Calculated properties

YPt2Sn [P63/mmc] by r2SCAN -> electronic density of states near the Fermi level (within about 0.2 eV) 0.414 states/eV per atom
CaRhFeAsP [Imm2], sheared by +0.75% between the [010] and [001] axes by r2SCAN -> electronic density of states near the Fermi level (within about 0.2 eV) 0.409 states/eV per atom, E_strain 0.100 meV atom⁻¹, σ_shear 0.250 GPa